First-principles data

DFT-r2SCAN predicts that Sc₄BiAsSe₂ (P2/m) has a R(450 nm) of 35 %, a R(550 nm) of 34 %, a R(633 nm) of 34 % and a R(650 nm) of 34 %. DFT-r2SCAN gives RhPt₈Ga₆ (R-3) a R(450 nm) of 51 %, a R(550 nm) of 55 %, a R(633 nm) of 58 % and a R(650 nm) of 59 %.